Computed values

GaFeNiZnO5 (P-1) | r²SCAN+U | mass density: 5.94 g/cc | energy relative to competing phases: 102 meV/atom
Cr2Mn2BaF12 (Pn-3m) | r²SCAN | mass density: 3.71 g/cc | cohesive energy (E_coh): 4.75 eV per atom